Computed values

Formula  Symmetry  Case  Theory  Result
Cu  Fm-3m, #225  ordered alloy formed by replacing 1 out of every 16 Cu atoms with W, neutral Cu15W cell, space group Im-3m  RPBE  mean lattice constant a (of the host's cell) 3.704 Å
Ge  Fd-3m, #227  ordered alloy formed by replacing 1 out of every 16 Ge atoms with Be, cell formula Ge15Be, SG R3m, charge 0  r²SCAN  mean lattice constant a (of the host's cell) 5.623 Å
W  Im-3m, #229  ordered alloy formed by replacing 1 out of every 16 W atoms with Pt, uncharged W15Pt ordered cell, symmetry Pm-3m  RPBE  mean lattice constant a (of the host's cell) 3.196 Å
AlN  P63mc  ordered alloy with Bi on 1 of 8 N sites, wurtzite structure, neutral Al8N7Bi cell of symmetry P3m1  r²SCAN  mean lattice constant a (of the host's cell) 3.275 Å; mean lattice constant c (of the host's cell) 5.259 Å